Simulation summary

compound	case	functional	remark	energy barrier for polarization reversal [meV per formula unit]	reaction energy of polarization switching, E_final − E_initial, without dopant rearrangement [meV per formula unit]	half the switched polarization along c [μC/cm2]
polar orthorhombic (Pca21) ZrO2 with Sc on 6.25% of the cation sites and H on 3.12% of the anion sites	σ = 0, Zr30Sc2O62H2 SQS (one configuration), homogeneous P reversal through P4_2/nmc	DFT (LDA)	not checked against measurements	35.7	6.0	53.5